DFT results

two-atom system of uncharged Ti and Zn in free space, lowest electronic state found, relative to the separate atoms / scalar-relativistic Hartree-Fock (remark: not checked against measurements) / interatomic potential energy U(r) at r = 0.5 Å: 1151.5 eV / interatomic potential energy U(r) at r = 0.6 Å: 605.5 eV / interatomic potential energy U(r) at r = 0.7 Å: 346.8 eV / interatomic potential energy U(r) at r = 0.8 Å: 213.4 eV / interatomic potential energy U(r) at r = 0.9 Å: 137.1 eV / interatomic potential energy U(r) at r = 1 Å: 89.91 eV
monoclinic InGaZnO4 (IGZO) [P2/m], Fe(Ga), Ga and Zn ordered in rows, charge +1, spin 2, about Cs symmetry, nucleus: O with 1 Fe at 1.81 Å and 3 In at 2.33 to 2.34 Å, 1.81 Å from the atom with the most spin / r2SCAN on HSE06 geometries (remark: in a test radical the isotropic part was over 25% off the all-electron value) / isotropic ¹⁷O hyperfine constant A_iso: -5.58 MHz / ¹⁷O dipolar hyperfine coupling T (A∥ = a_iso + 2T): 4.80 MHz
OH-terminated α-cristobalite SiO2(101) with 4.9 single Si-OH groups per nm², band of the antisymmetric deformation of SiH3 bonded to O (2 modes per cell) at the reacting site after the step Hf-O-H* + SiH3(NiPr2) → Hf-O-SiH3* + HNiPr2 (earlier: HfCl4 binds at O-H and loses Cl as HCl, then H2O replaces the grafted group's Cl with OH, releasing HCl (three times)), 1.6 nm² cell / r2SCAN+rVV10 (remark: not checked against measurements; the product may have lower forms) / infrared band strength per cell for out-of-plane polarisation: 8.5 km/mol
gaseous RhCp(C2Me2)(CO), name: (2-butyne)(carbonyl)(cyclopentadienyl)rhodium / ωB97X-D3(BJ) / zero point energy (ZPE): 4.905 eV